Calculated properties

r²SCAN run on low-density amorphous InGaZnO4 (5.53 g/cm³), In atom (bonded to 6 O at 2.08 to 2.28 Å), pristine, quenched model 2 (remark: such values missed their lab check, which had only other elements; a learned potential made the glass; the sign means little, as η is near 1) finished: indium-115 quadrupolar coupling C_Q = -156 MHz, quadrupolar asymmetry parameter η_Q = 0.98